* In4SnS4 in Pa-3, on the lattice of In4SnSe4: hybrid DFT (HSE06) computed band gap Eg 1.79 eV
* Ga2In3N5 in C2/m: GW (G0W0 from PBE) computed band gap Eg 1.00 eV
* CClF3 in Cmc21, at 4 GPa: r²SCAN+rVV10 computed band gap Eg 7.49 eV
* TaTiIr10 in Pmmm: PBEsol+SOC computed band gap Eg 0.00 eV